Relaxed structures from a DFT study of Ti on Si's site at the C core of the 30° Shockley partial in SiC (F-43m)

They can include metastable forms and reference structures, such as a clean host or a free molecule. Learned potentials proposed many of the starting structures, and made any amorphous part.

The defect in the dipole's cell (C288Si287Ti, charge +2), relaxed in r2SCAN:
576
Lattice="16.4965 -15.1155 0.7512 15.6266 15.1155 -0.6638 0 0 12.3218" pbc="T T T"
C 9.606 7.238 -0.278
Si 20.335 5.353 -0.16
C 20.321 7.225 -0.168
Si 11.403 7.853 -0.195
Si 22.091 7.858 -0.223
C 11.421 9.753 -0.177
Si 13.271 2.826 -0.093
Si 18.612 2.834 -0.069
C 13.222 4.713 -0.144
C 18.572 4.714 -0.117
Si 15.001 5.338 -0.122
C 14.985 7.225 -0.135
Si 16.765 7.851 -0.129
C 16.77 9.738 -0.107
Si 13.22 10.369 -0.115
Si 18.548 10.363 -0.123
C 18.569 12.248 -0.073
C 10.015 -0.397 0.045
Si 11.684 0.298 0.041
Si 16.941 0.313 0.045
C 16.855 2.197 -0.047
C 13.263 12.264 -0.048
Si 15.068 12.896 -0.026
Si 15.269 -2.205 0.144
C 15.184 -0.32 0.059
C 13.506 -2.837 0.172
Si 9.992 -2.267 0.238
Si 20.643 -2.196 0.194
C 22.519 -5.329 0.319
C 24.324 -2.759 0.341
Si 8.254 -4.821 0.371
Si 24.313 -4.694 0.387
C 8.275 -3.002 0.369
C 6.463 -5.397 0.458
Si 4.709 -2.233 0.553
Si 26.157 -2.209 0.616
C 4.725 -0.332 0.652
Si 3.04 0.322 0.737
C 31.676 -0.322 0.837
C 26.325 -0.302 0.862
Si 29.93 0.321 0.879
C 3.231 2.212 0.907
Si 5.053 2.825 0.965
Si 26.557 2.911 1.114
C 5.095 4.718 1.052
Si 24.767 0.517 1.194
C 8.74 2.292 1.243
C 26.55 4.766 1.161
Si 6.899 5.329 1.177
Si 8.706 7.869 1.238
C 7.292 -0.559 1.264
C 24.782 2.309 1.261
C 10.528 4.72 1.32
Si 22.993 5.385 1.293
C 22.987 7.246 1.301
Si 10.553 2.829 1.361
Si 21.258 2.86 1.415
C 15.9 4.71 1.428
C 21.236 4.731 1.374
Si 12.314 5.34 1.377
Si 17.671 5.34 1.421
C 12.304 7.232 1.36
C 17.654 7.222 1.408
Si 19.427 7.85 1.382
Si 14.092 7.852 1.402
C 14.104 9.744 1.425
C 19.426 9.726 1.4
Si 15.892 10.368 1.443
C 14.178 2.193 1.473
C 19.518 2.205 1.479
Si 15.946 2.825 1.478
C 15.931 12.259 1.502
Si 17.721 12.894 1.493
C 12.528 -0.331 1.627
C 17.861 -0.317 1.6
C 23.21 -0.282 1.608
Ti 8.992 0.308 1.598
Si 14.281 0.307 1.59
Si 19.608 0.325 1.579
C 14.401 -12.901 1.682
Si 16.191 -12.269 1.664
C 16.232 -10.381 1.727
Si 18.021 -9.753 1.739
Si 16.223 -4.719 1.742
C 16.18 -2.833 1.695
Si 12.611 -2.215 1.713
Si 17.947 -2.204 1.694
Si 12.701 -9.731 1.773
C 12.694 -7.858 1.796
C 18.034 -7.862 1.764
Si 14.47 -7.229 1.765
Si 19.821 -7.238 1.8
C 14.45 -5.348 1.756
C 19.816 -5.341 1.784
Si 10.892 -4.741 1.821
Si 21.602 -4.715 1.833
C 10.859 -2.864 1.792
C 21.578 -2.811 1.776
Si 23.363 -2.186 1.82
C 23.411 -7.877 1.915
Si 9.138 -7.249 1.898
C 9.126 -5.387 1.913
Si 7.358 -2.332 1.859
C 25.216 -5.329 1.964
Si 5.572 -4.773 2.014
C 5.583 -2.908 2.045
Si 27.022 -4.734 2.102
Si 5.769 0.274 2.123
C 27.054 -2.826 2.169
Si 28.877 -2.22 2.247
C 2.185 -0.326 2.273
Si 0.441 0.316 2.318
C 28.992 -0.318 2.393
Si 27.278 0.363 2.462
C 5.976 2.156 2.497
C 27.379 2.238 2.633
Si 25.667 5.385 2.727
Si 7.798 2.769 2.754
Si 23.871 2.922 2.827
C 7.803 4.684 2.763
C 23.89 4.767 2.816
Si 9.603 5.322 2.836
C 9.605 7.232 2.805
C 13.214 4.704 2.936
Si 20.334 5.354 2.92
C 14.984 7.223 2.946
C 20.321 7.228 2.911
Si 11.401 7.853 2.886
Si 22.092 7.864 2.855
C 11.416 9.756 2.904
C 11.464 2.172 2.954
C 16.855 2.197 3.03
C 22.157 2.232 2.96
Si 13.255 2.813 2.986
Si 18.61 2.835 3.01
C 18.572 4.715 2.961
Si 14.997 5.333 2.96
Si 16.765 7.85 2.952
C 16.774 9.739 2.973
Si 13.215 10.369 2.965
Si 18.556 10.365 2.957
C 13.252 12.266 3.031
C 18.597 12.256 3.006
C 15.197 -0.322 3.135
C 20.521 -0.309 3.146
Si 16.946 0.312 3.12
Si 22.236 0.369 3.09
Si 15.056 12.895 3.054
C 17.056 -12.904 3.194
Si 13.544 -12.255 3.242
Si 18.856 -12.274 3.207
Si 15.274 -2.208 3.223
Si 11.588 0.282 3.151
C 13.568 -10.374 3.298
C 18.903 -10.384 3.28
Si 20.7 -9.764 3.335
Si 15.353 -9.745 3.277
C 15.356 -7.86 3.301
Si 11.806 -7.238 3.35
Si 17.138 -7.233 3.301
C 11.789 -5.366 3.346
C 17.124 -5.345 3.291
Si 13.555 -4.726 3.298
Si 18.903 -4.72 3.308
C 13.515 -2.844 3.252
C 18.864 -2.829 3.257
Si 9.959 -2.253 3.348
Si 20.636 -2.201 3.279
C 9.845 -0.418 3.331
C 10.033 -7.874 3.41
C 20.719 -7.865 3.354
Si 22.512 -7.244 3.431
C 22.517 -5.332 3.402
C 24.317 -2.767 3.429
C 6.455 -5.384 3.538
Si 8.219 -4.747 3.461
Si 24.31 -4.701 3.473
C 8.183 -2.838 3.466
Si 4.766 -2.25 3.627
Si 26.147 -2.21 3.702
C 4.94 -0.354 3.718
Si 3.142 0.302 3.804
C 26.296 -0.297 3.941
C 31.64 -0.323 3.915
Si 29.9 0.325 3.963
C 3.256 2.197 3.982
Si 5.068 2.81 4.044
C 5.1 4.709 4.127
Si 26.548 2.911 4.21
C 26.546 4.765 4.248
Si 6.9 5.322 4.264
Si 8.705 7.866 4.32
Si 24.751 0.519 4.364
C 8.747 2.111 4.393
C 24.771 2.312 4.354
C 10.513 4.689 4.405
Si 22.989 5.387 4.375
C 12.298 7.222 4.439
C 22.985 7.246 4.374
C 14.179 2.192 4.549
Si 10.545 2.788 4.462
Si 21.249 2.859 4.505
C 15.901 4.709 4.508
C 21.232 4.73 4.453
Si 12.305 5.325 4.459
Si 17.672 5.34 4.501
C 17.655 7.221 4.489
Si 14.089 7.848 4.481
Si 19.428 7.85 4.463
C 14.102 9.741 4.503
C 19.427 9.726 4.483
Si 15.891 10.367 4.521
C 19.509 2.205 4.557
Si 15.946 2.825 4.556
C 15.931 12.259 4.575
Si 17.721 12.894 4.565
Si 16.184 -12.268 4.745
C 12.548 -0.335 4.682
C 17.845 -0.319 4.677
C 23.182 -0.287 4.683
Si 14.29 0.306 4.654
Si 19.588 0.323 4.661
C 14.39 -12.901 4.764
C 16.227 -10.38 4.807
Si 18.017 -9.751 4.82
C 18.031 -7.861 4.845
Si 14.468 -7.231 4.848
C 14.448 -5.349 4.839
Si 16.221 -4.721 4.824
C 16.176 -2.835 4.777
Si 12.615 -2.222 4.785
Si 17.941 -2.205 4.775
Si 8.945 0.24 4.848
Si 12.698 -9.732 4.858
C 12.692 -7.859 4.88
Si 19.819 -7.238 4.881
C 19.813 -5.343 4.866
Si 10.896 -4.754 4.896
Si 21.598 -4.716 4.917
C 10.87 -2.889 4.861
C 21.57 -2.814 4.859
Si 23.354 -2.184 4.908
C 23.411 -7.882 4.997
Si 9.137 -7.254 4.96
C 9.128 -5.394 4.961
C 25.215 -5.332 5.047
Si 5.573 -4.772 5.103
Si 7.339 -2.304 5.11
Si 27.018 -4.729 5.185
C 5.577 -2.905 5.154
C 27.046 -2.817 5.254
Si 28.87 -2.216 5.33
C 2.194 -0.325 5.316
Si 0.445 0.316 5.371
Si 5.724 0.287 5.367
C 28.974 -0.315 5.48
Si 27.251 0.364 5.59
C 5.953 2.175 5.596
C 7.344 -0.496 5.689
C 27.372 2.239 5.722
C 7.805 4.669 5.838
Si 25.658 5.393 5.814
Si 7.795 2.752 5.854
Si 23.864 2.93 5.925
C 23.879 4.78 5.893
Si 9.602 5.316 5.917
C 9.605 7.228 5.885
Si 22.091 7.858 5.934
C 11.497 2.181 6.04
C 22.147 2.227 6.036
C 13.22 4.709 6.016
C 18.571 4.714 6.043
Si 15 5.336 6.04
Si 20.334 5.352 6.002
C 14.984 7.224 6.026
C 20.321 7.225 5.992
Si 11.401 7.851 5.965
Si 16.764 7.85 6.032
C 11.418 9.754 5.981
Si 13.218 10.369 6.043
Si 18.548 10.362 6.037
C 16.852 2.196 6.112
Si 13.268 2.822 6.068
Si 18.609 2.833 6.093
C 16.77 9.736 6.053
C 18.568 12.246 6.087
C 13.26 12.266 6.106
Si 15.066 12.896 6.131
C 15.184 -0.322 6.22
C 20.489 -0.308 6.21
Si 11.672 0.295 6.211
Si 16.938 0.311 6.203
Si 22.213 0.35 6.171
C 17.058 -12.905 6.267
Si 13.536 -12.257 6.327
Si 18.859 -12.276 6.281
C 13.508 -2.841 6.337
C 18.856 -2.833 6.336
Si 15.269 -2.207 6.305
C 9.982 -0.37 6.307
C 13.566 -10.376 6.381
C 18.904 -10.385 6.354
Si 20.701 -9.769 6.411
Si 15.35 -9.747 6.358
C 15.356 -7.862 6.382
C 20.719 -7.869 6.433
Si 11.802 -7.235 6.435
Si 17.137 -7.235 6.382
C 11.783 -5.363 6.433
C 17.122 -5.348 6.371
Si 13.551 -4.724 6.381
Si 18.9 -4.722 6.389
Si 9.995 -2.26 6.404
Si 20.624 -2.196 6.357
C 10.024 -7.857 6.492
Si 22.512 -7.245 6.511
C 22.516 -5.334 6.483
Si 8.255 -4.819 6.532
C 8.276 -3 6.53
C 24.316 -2.766 6.508
C 6.464 -5.396 6.616
Si 24.31 -4.697 6.554
Si 4.707 -2.236 6.71
Si 26.143 -2.184 6.798
C 4.734 -0.339 6.816
Si 3.048 0.318 6.898
C 31.67 -0.322 6.987
Si 29.922 0.323 7.038
C 26.282 -0.28 7.073
C 3.234 2.21 7.067
Si 5.057 2.82 7.128
C 5.095 4.714 7.212
Si 26.523 2.908 7.297
C 26.545 4.768 7.328
Si 6.902 5.316 7.342
C 7.368 -0.505 7.425
C 24.748 2.351 7.423
Si 8.706 7.866 7.399
C 8.782 2.144 7.466
Si 10.563 2.806 7.538
C 10.523 4.7 7.484
C 21.234 4.732 7.535
Si 12.311 5.332 7.538
Si 22.989 5.397 7.456
C 12.302 7.227 7.519
C 22.984 7.256 7.459
Si 19.43 7.853 7.543
C 14.181 2.194 7.635
C 19.513 2.206 7.641
Si 15.948 2.826 7.64
Si 21.257 2.856 7.583
C 15.902 4.711 7.59
Si 17.673 5.342 7.582
C 17.657 7.224 7.569
Si 14.09 7.851 7.561
C 14.103 9.743 7.584
C 19.43 9.731 7.56
Si 15.892 10.369 7.602
C 23.086 -0.309 7.691
Si 9.001 0.268 7.741
Si 19.591 0.322 7.738
Si 24.719 0.534 7.749
C 15.931 12.26 7.66
Si 17.722 12.894 7.653
C 14.397 -12.902 7.841
Si 16.188 -12.27 7.824
C 12.534 -0.328 7.789
C 17.848 -0.319 7.76
Si 14.285 0.308 7.751
C 16.229 -10.382 7.887
Si 18.018 -9.754 7.899
Si 12.695 -9.733 7.938
C 18.03 -7.864 7.925
Si 14.468 -7.231 7.927
C 14.45 -5.35 7.918
C 19.81 -5.346 7.945
Si 16.222 -4.721 7.904
C 16.177 -2.836 7.857
C 21.555 -2.822 7.935
Si 12.615 -2.212 7.876
Si 17.941 -2.205 7.855
C 12.694 -7.861 7.959
Si 19.817 -7.24 7.96
Si 10.892 -4.737 7.984
Si 21.593 -4.716 7.994
C 10.861 -2.857 7.955
Si 7.361 -2.304 8.008
Si 23.329 -2.169 7.965
C 23.413 -7.885 8.075
Si 9.137 -7.245 8.06
C 9.127 -5.381 8.075
C 25.218 -5.331 8.125
Si 5.577 -4.764 8.172
C 5.59 -2.894 8.201
Si 27.024 -4.731 8.262
C 27.062 -2.829 8.329
Si 5.797 0.274 8.273
Si 28.884 -2.218 8.407
C 2.187 -0.326 8.43
Si 0.443 0.316 8.474
C 29.024 -0.32 8.553
Si 27.303 0.335 8.638
C 5.985 2.156 8.658
C 27.378 2.228 8.795
Si 7.814 2.748 8.927
C 7.809 4.669 8.916
Si 25.663 5.394 8.892
Si 23.885 2.959 8.994
C 23.878 4.803 8.981
Si 9.603 5.318 8.995
C 9.606 7.229 8.965
Si 11.402 7.851 9.046
Si 22.094 7.871 9.017
C 11.482 2.184 9.123
C 22.165 2.229 9.119
C 13.218 4.708 9.098
C 18.574 4.717 9.124
Si 14.999 5.337 9.121
Si 20.338 5.357 9.082
C 14.986 7.225 9.106
C 20.324 7.233 9.073
Si 16.767 7.853 9.113
C 16.776 9.742 9.134
C 11.419 9.752 9.062
Si 13.217 10.369 9.125
Si 18.559 10.369 9.117
Si 22.219 0.342 9.235
C 16.858 2.198 9.194
Si 13.264 2.819 9.152
Si 18.614 2.836 9.173
C 13.259 12.264 9.191
C 18.601 12.26 9.166
Si 15.061 12.896 9.214
C 15.203 -0.321 9.298
C 20.494 -0.309 9.306
Si 11.588 0.302 9.298
Si 16.95 0.313 9.285
C 17.057 -12.904 9.352
Si 13.535 -12.259 9.403
Si 18.857 -12.274 9.365
C 18.903 -10.383 9.439
Si 15.351 -9.747 9.438
C 13.518 -2.842 9.414
C 18.858 -2.832 9.419
Si 15.276 -2.206 9.385
Si 20.627 -2.198 9.438
C 9.79 -0.34 9.379
C 13.569 -10.376 9.46
Si 20.7 -9.761 9.492
C 15.357 -7.861 9.462
C 20.719 -7.862 9.512
Si 11.807 -7.234 9.511
Si 17.138 -7.234 9.462
C 11.791 -5.362 9.506
C 17.123 -5.347 9.452
Si 13.557 -4.724 9.459
Si 18.901 -4.721 9.469
Si 9.948 -2.218 9.485
C 10.034 -7.865 9.572
Si 22.513 -7.237 9.586
C 22.52 -5.325 9.558
Si 8.22 -4.733 9.619
Si 24.315 -4.684 9.628
C 8.183 -2.817 9.622
C 24.33 -2.746 9.577
C 6.457 -5.373 9.699
Si 4.771 -2.241 9.787
Si 26.179 -2.193 9.871
C 4.948 -0.347 9.875
Si 3.146 0.305 9.962
C 31.657 -0.324 10.075
Si 29.921 0.321 10.123
Si 24.785 0.532 10.132
C 3.257 2.2 10.141
C 26.424 -0.316 10.172
Si 5.069 2.816 10.198
C 5.1 4.716 10.283
Si 26.547 2.914 10.371
C 26.555 4.773 10.407
Si 6.899 5.336 10.409
C 24.789 2.346 10.507
Si 22.991 5.397 10.538
C 22.985 7.256 10.541
Si 8.705 7.873 10.476
C 8.743 2.137 10.563
Si 10.548 2.797 10.624
C 10.515 4.696 10.567
C 21.235 4.733 10.615
Si 12.308 5.329 10.62
C 12.3 7.225 10.6
C 17.657 7.224 10.65
Si 14.09 7.85 10.642
Si 19.43 7.853 10.624
C 19.429 9.731 10.645
C 14.185 2.196 10.712
C 19.517 2.207 10.723
Si 15.951 2.828 10.719
Si 21.261 2.859 10.656
C 15.904 4.712 10.67
Si 17.674 5.342 10.662
C 14.104 9.743 10.664
Si 15.893 10.369 10.682
C 15.933 12.26 10.737
Si 17.724 12.896 10.726
C 12.549 -0.328 10.827
C 17.854 -0.317 10.85
C 23.217 -0.268 10.807
Si 14.293 0.31 10.81
Si 19.599 0.325 10.824
C 14.397 -12.901 10.921
Si 16.186 -12.267 10.904
C 16.179 -2.833 10.94
Si 12.615 -2.214 10.94
Si 17.945 -2.204 10.938
C 16.23 -10.379 10.967
Si 12.701 -9.728 11.017
Si 18.018 -9.749 10.979
C 12.696 -7.855 11.041
C 18.033 -7.859 11.005
Si 14.471 -7.228 11.008
Si 19.821 -7.235 11.04
C 14.451 -5.347 11
C 19.817 -5.339 11.025
Si 10.894 -4.742 11.047
Si 16.223 -4.719 10.985
C 10.863 -2.868 11.002
C 21.579 -2.807 11.013
Si 23.364 -2.154 11.045
Si 8.933 0.272 10.981
C 23.411 -7.872 11.148
Si 9.138 -7.246 11.12
C 9.128 -5.385 11.119
Si 21.603 -4.708 11.072
C 25.218 -5.326 11.203
Si 5.575 -4.766 11.266
Si 27.025 -4.736 11.344
C 5.582 -2.896 11.317
Si 7.344 -2.295 11.273
C 27.065 -2.839 11.417
Si 28.886 -2.217 11.493
C 2.196 -0.323 11.476
Si 0.448 0.316 11.534
Si 5.72 0.303 11.528
C 29.025 -0.319 11.652
Si 27.303 0.345 11.699
C 5.95 2.192 11.753
C 7.347 -0.477 11.858
C 27.391 2.23 11.874
Si 7.783 2.812 11.998
Si 23.893 2.928 12.044
C 7.792 4.713 11.978
Si 25.665 5.398 11.967
C 23.888 4.779 12.059
Si 9.599 5.332 12.072
C 11.499 2.186 12.198
C 22.169 2.239 12.198
Si 22.262 0.373 12.291
C 17.06 -12.904 12.427
Si 18.86 -12.274 12.44
C 20.537 -0.305 12.386
Si 13.545 -12.257 12.483
C 13.573 -10.374 12.54
C 18.906 -10.383 12.514
Si 15.354 -9.745 12.518
C 15.359 -7.86 12.543
Si 17.14 -7.232 12.543
C 17.127 -5.344 12.532
Si 13.551 -4.72 12.539
Si 18.906 -4.718 12.549
C 18.869 -2.827 12.499
Si 20.703 -9.765 12.57
C 20.721 -7.865 12.593
Si 11.803 -7.229 12.591
C 11.781 -5.355 12.587
C 10.027 -7.854 12.652
Si 22.513 -7.241 12.667
